DFT results

At the r2SCAN+D3(BJ) level, Pt4HfSe9Te [P3m1] ((0001) plane strained biaxially by +0.8%) shows a lowest optical phonon at the zone centre (negative if imaginary) of 17.18 cm⁻¹.

According to r2SCAN+D3(BJ), Cd2YSbO6 [R3] has a lowest optical phonon at the zone centre (negative if imaginary) of 90.02 cm⁻¹, a mean electronic relative permittivity of 4.163, a long-wavelength refractive index (mean over directions) of 2.040 and a birefringence (extraordinary less ordinary index) of -0.055.

According to Stillinger-Weber (force field), HgCd5S4Te2 [R3] has a lowest optical phonon at the zone centre (negative if imaginary) of 68.84 cm⁻¹.

At the rigid-ion Morse (force field) level, SnSiO4 [Pmmm] shows a lowest optical phonon at the zone centre (negative if imaginary) of -255.7 cm⁻¹.